| formula | symmetry | method | result |
|---|---|---|---|
| C12H10Cl2HgN2O4 | P-1, triclinic | vdW-DF-cx | electron effective mass 5.46 m₀ |
| Ba2MnP2O8 | C2/m | PBEsol+DMFT | max. long-lived d moment (PM state) 4.852 μB; instantaneous d-shell moment (maximum over sites) 4.866 μB |